compound; space group; case; method; lowest optical phonon frequency at Γ (imaginary shown as negative) [1/cm]
intermetallic NbRh₂; Cmcm, no. 63; using the WRh₂ cell parameters; DFT (PBEsol); 107.4
K₂CaCdSb₂ (potassium calcium cadmium antimonide); P4̄m2, no. 115; uniaxial [100] strain of -1.2%; DFT (PBEsol); 70.67
Be2HgZnS4; R3m; -; PET-MAD-S 1.6+D3(BJ) (machine-learned potential); 29.19
Ba₃NiO₄ (barium nickel oxide); R3̄c, no. 167; uniaxial ε_[112̄0] = +2.4%, ε_⊥ = 0; MACE-MPA-0+D3(BJ) (machine-learned potential); 52.30
TlIrTe₂ (thallium iridium telluride); P3̄m1, no. 164; -; SG4; 37.67
La4Pd3O8; I4/mmm; -0.8% biaxial strain in the (001) plane; r2SCAN meta-GGA; 28.00
CuNiGe3O8; Cm; -; PET-OMat-S (machine-learned potential); 137.4
SrGeP; P4/nmm; -; MACE-MPA-0 (machine-learned potential); 18.77